## hafnium silicate (100) (zircon structure)–rhodium (111) interface
r2SCAN+rVV10 results
remark: this method failed a lab check: a work of adhesion's change between two substrates
work of separation: 1.09 J/m²
work of adhesion (at most twice the metal's surface energy): 1.09 J/m²
contact angle: 126 degrees

## 1L-MoSSe (Se side down)/tantalum nitride (110)
r2SCAN+rVV10 results
unrelaxed work of separation: 1.30 J/m²
spacing: 2.62 Å
work function of the contact: 4.35 eV
change of vacuum level on adding the sheet: 0.574 eV